MACE-MPA-0 (machine-learned potential) predicts that AuBO2 [I-42d, No. 122] has a ΔE_f of -1.07 eV atom⁻¹. DFT-LDA gives NaBrCl2 [R-3m] a ΔE_f of -1.05 eV atom⁻¹. r2SCAN+rVV10 predicts that CaScPt2Ga2 [P-3m1] (remark: doubtful: it includes the strain energy of another functional's geometry) has a ΔE_f of -1.05 eV atom⁻¹. RPA@r2SCAN predicts that ordered Mg0.5Cd0.5O [Pmmn, No. 59] has a ΔE_f of -2.10 eV atom⁻¹. GGA-PBEsol gives Si5CGe4 [R3m, No. 160] a ΔE_f of 0.23 eV atom⁻¹. WC gives KIrS2 [P-3m1, No. 164] a ΔE_f of -0.77 eV atom⁻¹. BLYP predicts that CrAg3S4 [P-43m, No. 215] (remark: doubtful: it includes the strain energy of another functional's geometry) has a ΔE_f of -0.27 eV atom⁻¹. PET-MAD-S 1.6 (machine-learned potential) gives Ba2BiInS5 [Cmc21] a ΔE_f of -1.54 eV atom⁻¹.